Computed values

Compound, Space group, System, Functional, Remark, Result
AgCu2Al2, P4/mbm, "(100) surface, 10.7 Å film", DFT (LDA), doubtful: it includes the strain energy of another functional's geometry, surface energy σ 1.41 J m-2
tetragonal ordered SrMg0.5Zn0.5Bi2, "I-4m2, No. 119", "(100) slab, d_slab = 6.8 Å", DFT (r2SCAN), -, electron work function 3.98 eV
monoclinic GaMgCa6, "C2/m, No. 12", "zinc dopant on a gallium site, substitution level 1/4", HSE12s, -, density of electronic states g(E) within roughly 0.4 eV on either side of the Fermi level 0.712 states/eV per atom
tetragonal TaTiSb, "I4/mmm, No. 139", "neutral titanium vacancy defect, 30-atom supercell", DFT (r2SCAN), -, mean outward displacement of first-shell atoms from the defect site -0.057 angstrom; largest displacement magnitude among host-lattice atoms 0.099 angstrom